Computed values

With DFT (r2SCAN), we obtain for Mg,Ta-codoped polar orthorhombic Hf0.5Zr0.5O2 (Pca2₁) with 6.25% Mg and 12.5% Ta on the cation sites (stress-free boundary conditions, one quasirandom Hf13Zr13Ta4Mg2O64 simulation cell, whole-cell polarization switching that swaps polar and spacer layers) (remark: not checked against measurements) an energy of the switched state relative to the initial state, with the dopant sites unchanged of 0.6 meV per formula unit and a Ps = ΔP/2 along the c axis of 50.2 μC/cm². Calculations on w-AlN:Sb with Sb at 8.33% of cation sites (fully relaxed, one Al44Sb4N48 SQS, uniform switching through the layered hexagonal (P6_3/mmc) structure) with r²SCAN+rVV10 (remark: not checked against measurements; an electronic state is unsure) yield an energy of the switched state relative to the initial state, with the dopant sites unchanged of 3.0 meV per formula unit. With DFT-LDA, we obtain for polar orthorhombic (Pca21) HfO2 with Ba on 6.25% of the cation sites and W on 6.25% of the cation sites (stress-free, one quasi-random Hf28Ba2W2O64 cell, uniform polarization reversal with the polar and spacer layers swapping roles) (remark: not checked against measurements) an energy of the switched state relative to the initial state, with the dopant sites unchanged of -8.6 meV per formula unit and a Ps = ΔP/2 along the c axis of 54.7 μC/cm². With DFT-LDA, we obtain for Hf0.75Zr0.25O2:Sc (Pca2₁, 6.25% cation-site substitution, 1.56% of O sites vacant for charge balance) (stress-free boundary conditions, one quasirandom Hf23Zr7Sc2O63 simulation cell, whole-cell polarization switching that swaps polar and spacer layers) (remark: not checked against measurements) an energy of the switched state relative to the initial state, with the dopant sites unchanged of 15.3 meV per formula unit and a Ps = ΔP/2 along the c axis of 52.7 μC/cm². With DFT (PBEsol), we obtain for HfO2:Al (Pca2₁, 12.5% cation-site substitution, 3.12% of O sites vacant for charge balance) (Hf28Al4O62 SQS (one configuration), (111) film strained biaxially by 0%, collective polarization reversal with role reversal of polar and spacer layers) (remark: not checked against measurements; a more distorted form of the stress-free polar phase is lower) an energy of the switched state relative to the initial state, with the dopant sites unchanged of -23.7 meV per formula unit and a Ps = ΔP/2 along the c axis of 34.1 μC/cm². Calculations on Mg,W-codoped polar orthorhombic ZrO2 (Pca2₁) with 6.25% Mg and 6.25% W on the cation sites (stress-free boundary conditions, one quasirandom Zr28Mg2W2O64 simulation cell, whole-cell polarization switching that swaps polar and spacer layers) with DFT (r2SCAN) (remark: not checked against measurements) yield an energy of the switched state relative to the initial state, with the dopant sites unchanged of 4.7 meV per formula unit and a Ps = ΔP/2 along the c axis of 49.2 μC/cm². Calculations on Y,V-codoped polar orthorhombic HfO2 (Pca2₁) with 3.12% Y and 3.12% V on the cation sites (stress-free boundary conditions, one quasirandom Hf30YVO64 simulation cell, whole-cell polarization switching that swaps polar and spacer layers) with DFT (PBEsol) (remark: not checked against measurements) yield an energy of the switched state relative to the initial state, with the dopant sites unchanged of -0.7 meV per formula unit and a Ps = ΔP/2 along the c axis of 50.5 μC/cm². Calculations on Hf0.75Zr0.25O2:Ca (Pca2₁, 3.12% cation-site substitution, 1.56% of O sites vacant for charge balance) (stress-free boundary conditions, one quasirandom Hf23Zr8CaO63 simulation cell, whole-cell polarization switching that swaps polar and spacer layers) with DFT (r2SCAN) (remark: not checked against measurements) yield an energy of the switched state relative to the initial state, with the dopant sites unchanged of 17.3 meV per formula unit and a Ps = ΔP/2 along the c axis of 47.7 μC/cm². Calculations on Y,W-codoped polar orthorhombic HfO2 (Pca2₁) with 12.5% Y and 6.25% W on the cation sites (zero stress, single Hf26Y4W2O64 SQS, homogeneous polarization switching via the tetragonal phase) with DFT (PBEsol) (remark: not checked against measurements) yield an energy of the switched state relative to the initial state, with the dopant sites unchanged of -0.6 meV per formula unit and a Ps = ΔP/2 along the c axis of 49.9 μC/cm². Calculations on La,F-codoped polar orthorhombic Hf0.5Zr0.5O2 (Pca2₁) with La on 3.12% of cation sites and F on 1.56% of anion sites (stress-free boundary conditions, one quasirandom Zr16Hf15LaO63F simulation cell, whole-cell polarization switching that swaps polar and spacer layers) with r²SCAN+rVV10 (remark: not checked against measurements) yield an energy of the switched state relative to the initial state, with the dopant sites unchanged of 14.4 meV per formula unit and a Ps = ΔP/2 along the c axis of 51.7 μC/cm². Calculations on HfO2:Be (Pca2₁, 3.12% cation-site substitution, 1.56% of O sites vacant for charge balance) (Hf31BeO63 SQS (one configuration), (001) film strained biaxially by +2%, collective polarization reversal with role reversal of polar and spacer layers) with r²SCAN+rVV10 (remark: not checked against measurements) yield an energy of the switched state relative to the initial state, with the dopant sites unchanged of 8.1 meV per formula unit and a Ps = ΔP/2 along the c axis of 40.4 μC/cm². With DFT-LDA, we obtain for Sc,H-codoped polar orthorhombic HfO2 (Pca2₁) with Sc on 6.25% of cation sites and H on 3.12% of anion sites (stress-free, single Hf30Sc2O62H2 special quasirandom structure, collective polarization reversal through the Pbcm intermediate with oxygen crossing the cation planes) (remark: not checked against measurements) an energy of the switched state relative to the initial state, with the dopant sites unchanged of -0.1 meV per formula unit and a Ps = ΔP/2 along the c axis of 66.2 μC/cm². With DFT-LDA, we obtain for Y,Mo-codoped polar orthorhombic HfO2 (Pca2₁) with 12.5% Y and 6.25% Mo on the cation sites (zero stress, single Hf26Y4Mo2O64 SQS, homogeneous polarization switching via the tetragonal phase) (remark: not checked against measurements) an energy of the switched state relative to the initial state, with the dopant sites unchanged of 0.6 meV per formula unit and a Ps = ΔP/2 along the c axis of 52.6 μC/cm². With DFT (r2SCAN), we obtain for Sc,W-codoped polar orthorhombic ZrO2 (Pca2₁) with 6.25% Sc and 3.12% W on the cation sites (stress-free boundary conditions, one quasirandom Zr29Sc2WO64 simulation cell, whole-cell polarization switching that swaps polar and spacer layers) (remark: not checked against measurements) an energy of the switched state relative to the initial state, with the dopant sites unchanged of 1.7 meV per formula unit and a Ps = ΔP/2 along the c axis of 50.7 μC/cm².